First-principles data

[r²SCAN on HSE06 geometries] wurtzite AlN (P6_3mc, no. 186), complex formed by boron on the aluminum site and an aluminum-site vacancy, charge -2, spin 1/2, about C1 symmetry, nucleus: Al with 4 N at 1.87 to 1.95 Å, 1.95 Å from the atom with the most spin: ²⁷Al quadrupolar coupling constant = 5.73 MHz, integrated spin magnetization in the atom's Voronoi volume = 0.000 electrons
[PBEsol on HSE06 geometries] sapphire (Al2O3), carbon on the oxygen site, charge 0, spin 1, about C2 symmetry, nucleus: Al with 5 O at 1.83 to 2.06 Å and 1 C at 2.09 Å, 2.09 Å from the atom with the most spin, mean of 2 alike (remark: the sign means little, as η is near 1): ²⁷Al quadrupolar coupling constant = -4.16 MHz